{"compound": "monoclinic RuCuAl4", "space_group": "C2/m, monoclinic", "method": "DFT-PBEsol", "volume [Å³/atom]": 13.8}